Calculated properties

crystal, symmetry, functional, volume [Å³/atom]
CoScZrO5, P-1, r2SCAN+U, 10.7
Cu5In3, Pmm2, r2SCAN, 15.6